Q: What does HSE06 give for AgHg2GaTe4 (space group I-42m) (+1.2% biaxial strain in the (001) plane)?
A: The theoretical band gap is 0.50 eV.